Calculated properties

formula & symmetry & system & functional & remark & surface formation energy [J/m^2] \\
\hline
CuZnAs & P63mc & (11-20) surface, 6.2 Å film & HSE06 hybrid DFT & doubtful: it includes the strain energy of another functional's geometry & 0.60 \\
Be1 Se3 Te2 Zn4(1 0 0) surface & Imm2 & 6.1 Å film & HSE06 hybrid DFT & - & 0.34 \\